Formula & System & Functional & Remark & Result \\
\hline
Ru(0001), with a quarter layer of O in hcp hollows (2×2) & C atom (bonded to 3 C and Hf; one of 2 alike) of intact adsorbed Hf(MeCp)2Me(OMe), coverage 0.57 per nm² & RPBE ΔSCF on r2SCAN+rVV10 geometries & not checked against measurements; at best metastable, as a reacted form is lower & core-level C 1s binding-energy shift (relative to C bonded to 3 C and Hf in gaseous Hf(MeCp)2Me(OMe), after adding the adsorbate-free surface's work function) -0.23 eV \\
hydroxylated α-Al2O3(0001), with 15.3 bridging OH per nm² & S atom (in a molecule with no bond to the surface; bonded to H and C; accepting an H bond from O, donating an H bond to O) of intact adsorbed HexSH, coverage 0.73 per nm² & r2SCAN+rVV10 & - & sulfur–hydrogen bond length 1.35 angstrom; sulfur–carbon bond length 1.83 angstrom; H···acceptor distance of the hydrogen bond accepted from O 2.46 angstrom; donated H-bond length (H···O) 2.10 angstrom; vertical distance above the highest heavy atom of the adsorbate-free surface 3.0 angstrom \\
a-In–Ga–Zn–O with cation ratio In:Ga:Zn = 1:3:2 & O atom (bonded to 1 In, 1 Ga and 1 Zn; 3.79 Å from the defect) at an O vacancy with one H 2.5 Å away (charge -1; as H on metal; the missing O was bonded to 2 In, 1 Ga and 1 Zn; the metals nearest to the vacant site are In at 1.8 Å, In at 1.9 Å, Ga at 2.3 Å, Zn at 2.5 Å and Zn at 3.7 Å) & r²SCAN & such values missed their lab check; a learned potential made the glass; metals trap two of the electrons, and in HSE06 such forms are almost never as stable as charge +1 & NQCC C_Q for ¹⁷O 3.97 MHz; asymmetry parameter η of the electric field gradient tensor 0.33 \\
an extra Ga atom in amorphous La2Si2O7 & charge +1, mean over cells' lowest sites & r²SCAN & a learned potential made the glass & QTAIM charge of Ga 0.76 e; net spin moment 0.0 Bohr magnetons \\